When the O(C)–C(Si) center in 4H-SiC in P63mc (4H structure, net charge +2, Cs-symmetric geometry) is calculated with PBEsol at r2SCAN's lattice, the mean distance from C to 3 C neighbours (for the defect's C) is 1.517 Å and the mean distance from O to 3 Si neighbours (for the defect's O) is 1.844 Å.